Computed values

## orthorhombic Fe2Gd2Mn (space group Immm), at 7.5 GPa
PBEsol results
lowest zone-center optical phonon frequency (negative if imaginary): 108.7 cm^-1

## hexagonal BrHILa (space group P6_3mc)
PET-MAD-S 1.6+D3(BJ) (machine-learned potential) results
lowest zone-center optical phonon frequency (negative if imaginary): 17.02 cm^-1